Simulation summary

compound & symmetry & system & theory & remark & highest zone-center phonon frequency [cm-1] \\
\hline
rhombohedral NaReCl$_6$ & #148 & - & PBEsol & without LO-TO splitting & 371 \\
rhombohedral Cd$_2$Zn$_3$S$_2$Te$_3$ & #160 & - & Stillinger-Weber (force field) & without LO-TO splitting & 416 \\
COTe & R3m & - & rev-vdW-DF2 & without LO-TO splitting & 1912 \\
AgBC4N4 & P-43m & +2.25% uniaxial strain along [111], other dimensions held & r2SCAN & without LO-TO splitting & 2314 \\
hexagonal TaW$_2$ReP$_4$ & #187 & - & PBEsol & without LO-TO splitting & 440 \\
tetragonal Ti$_3$NbMoAl$_3$ & #99 & - & SevenNet-l3i5 (machine-learned potential) & doubtful: it relaxed to a cell whose proportions differ from the given one's by over 8%; without LO-TO splitting & 329 \\
monoclinic BaSr$_4$N$_2$Te$_2$ & #12 & - & PBEsol0 & without LO-TO splitting & 461 \\
In3AlS6 & Cm & at 6 GPa & PET-OMat-S+D3(BJ) (machine-learned potential) & without LO-TO splitting & 550 \\